Calculated properties

1. thallium zinc iodide TlZnI₃ [C2/m, No. 12]: evGW0@r2SCAN calculated band gap E_g 4.71 eV
2. B-Ta₂O₅ [C2/c, No. 15], +2.25% [100] uniaxial strain: GLLB-SC calculated band gap E_g 5.41 eV; vs experimental value: unstrained Ta2O5 (phase not stated): band gap = 3.9 eV
3. Zn₂BeSSe₂ [Imm2, No. 44]: PBEsol lowest optical-branch frequency at the BZ center (negative for an imaginary mode) 70.90 1/cm, ⟨ε_∞⟩ 6.574, directionally averaged long-wavelength refractive index 2.564
4. magnesium lead sulfide MgPb₄S₅ [R-3m, No. 166]: PET-MAD-S 1.6 (machine-learned potential) arithmetic mean of the Voigt and Reuss shear moduli 27.47 GPa, VRH Young's modulus 71.40 GPa, C11 86.62 GPa, C12 40.04 GPa, C13 47.05 GPa, C33 94.45 GPa